First-principles data

At the RPBE//r2SCAN+rVV10 level, the reaction HCl(g) → Cl(surface) + 1/2 H2(g) on initially bare Al(100), after adsorbing 3.1 Cl per nm² (1.27 nm² cell) (remark: r2SCAN+rVV10 missed its lab check; a rebuilt layer, which a real surface needn't reach) shows an average reaction energy from zero to this coverage of -1.05 eV. According to r2SCAN+rVV10, the reaction H(surface) + 1/2 Br2(g) → Br(surface) + 1/2 H2(g) on Si(111), with one H on each top Si atom, after replacing 0.9 H per nm² by Br (1.15 nm² cell) (remark: this method missed its lab check on metals) has an average reaction energy from zero to this coverage of -1.49 eV. At the HSE06//r2SCAN+rVV10 level, the reaction OH(surface) + 1/2 Br2(g) → Br(surface) + 1/2 O2(g) + 1/2 H2(g) on hydroxylated monoclinic HfO2(-111), with 2.3 terminal OH and 2.3 bridging OH per nm², after replacing 3.1 OH per nm² by Br (1.31 nm² cell) (remark: not checked against measurements) shows an average reaction energy from zero to this coverage of 1.65 eV. At the HSE06//r2SCAN+rVV10 level, the reaction O(surface) + 2 HF(g) → 2 F(surface) + H2O(g) on α-cristobalite SiO2(101) (initially 4.9 F/nm²) after 1.8 (O → 2 F) exchanges per nm² (surface area of 1.63 nm² per cell) (remark: not checked against measurements) shows an average reaction energy from zero to this coverage of -0.59 eV and a mean reaction energy between 1.2 nm⁻² and this coverage of -0.36 eV.